First-principles data

According to TASK, an O-vacancy defect close to the Al₂O₃-on-In₀.₅Ga₀.₅As(001) interface (In₀.₅Ga₀.₅As termination: As) (in amorphous Al₂O₃, 2.8 Å from interface 1, where the upper (001) face of In₀.₅Ga₀.₅As, terminated by As, meets Al₂O₃) (remark: one site in one model; shallow levels aren't counted) has a stable charge from the valence band maximum to the conduction band minimum of In₀.₅Ga₀.₅As of 0.00 e.